transition-state theory on optB88-vdW//r2SCAN+rVV10 predicts that the reaction MoO2Cl2 → MoO2Cl* + Cl* at a full inhibitor layer of CF3COOH (bound by CF3COOH → C2OF3* + O* + ½ H2; 3.9 per nm²) on bare Mo(110) (1.54 nm² cell, gas at 10 Pa) (remark: not checked against measurements; the product can fall back, so it assumes a further step that takes 1 s; with estimated vibrations) has a log10 of the net rate per site in s⁻¹, ignoring competing reactions (250 °C) of -10.3, a log10 of the net rate per site in s⁻¹, ignoring competing reactions (400 °C) of -10.7 and a log10 of the net rate per site in s⁻¹, ignoring competing reactions (550 °C) of -11.3.
transition-state theory on HSE06-D3(BJ)//r2SCAN+rVV10 gives the reaction [C6H6N]* + HfI4 → I* + [C6H6N]HfI3 at a full inhibitor layer of aniline (bound by aniline + OH* → C6H6N* + H2O; 4.2 per nm²), less one molecule per cell, on a-HfO2 (6.7 OH/nm²) (in-plane cell area 1.19 nm², pressure of the gas 10 Pa) (remark: not checked against measurements; from a constrained structure, not a true saddle; in the adsorbed product the ligand only bridges to the surface; one patch of a glass that a learned potential made; the constraint may raise the top; with estimated vibrations) a log10 of the net rate per site in s⁻¹, ignoring competing reactions (150 °C) of 0.8, a log10 of the net rate per site in s⁻¹, ignoring competing reactions (250 °C) of 0.3 and a log10 of the net rate per site in s⁻¹, ignoring competing reactions (350 °C) of 0.0.